DFT results

With r2SCAN meta-GGA, we obtain for a neutral Mg vacancy in Ca6MgGa (I4/mmm) (32-atom cell) an average outward displacement of the defect's nearest neighbors of -0.092 angstrom and a maximum host-atom displacement of 0.114 angstrom.